Simulation summary

Formula & Symmetry & System & Functional & Remark & Result \\
\hline
W$_2$MoGe$_3$Si$_3$ & I4mm & - & HSE12s & - & DOS within ~0.2 eV of E$_F$ 0.064 states/eV per atom \\
MgIr$_4$ & I4/m & - & r2SCAN+rVV10 & - & DOS within ~0.2 eV of E$_F$ 0.605 states/eV per atom \\
Cr$_2$RhN & R3m & (11$\bar{2}$0) facet, 5.4 Å thick film & DFT (r2SCAN) & doubtful & DOS within ~0.2 eV of E$_F$ 0.820 states/eV per atom \\
BaMgPdAl & R3m & (11$\bar{2}$0) facet, 8.9 Å thick film & DFT (r2SCAN) & - & DOS within ~0.2 eV of E$_F$ 0.743 states/eV per atom \\
Au3Ge2 & P-1 & (100) surface, 14.7 Å film & hybrid DFT (HSE06) & - & DOS within ~0.2 eV of E$_F$ 0.307 states/eV per atom \\
Y5RhAu4 & P4/mmm & (110) surface, 10.0 Å film & hybrid DFT (HSE06) & doubtful & DOS within ~0.2 eV of E$_F$ 0.597 states/eV per atom \\
Pt5PdCu4 & P4/mmm & (101) surface, 10.8 Å film & DFT (r2SCAN) & doubtful & DOS within ~0.2 eV of E$_F$ 1.077 states/eV per atom \\
MgPd$_5$Al$_4$ & P4/mmm & - & rev-vdW-DF2 & - & DOS within ~0.2 eV of E$_F$ 0.351 states/eV per atom \\
Pt$_4$Cu$_3$Al & C2/m & - & DFT (r2SCAN) & - & DOS within ~0.2 eV of E$_F$ 0.367 states/eV per atom \\
NiAl$_5$ & P$\bar{3}$m1 & (11$\bar{2}$0) facet, 7.0 Å thick film & hybrid DFT (HSE06) & doubtful & DOS within ~0.2 eV of E$_F$ 0.278 states/eV per atom \\
Ba$_2$AuCu & R3m & - & DFT (r2SCAN) & - & DOS within ~0.2 eV of E$_F$ 0.644 states/eV per atom; average v$_F$ 3.573 10⁵ m/s \\
rocksalt scandium monoarsenide & Fm$\bar{3}$m & - & SOGGA & - & DOS within ~0.2 eV of E$_F$ 0.142 states/eV per atom \\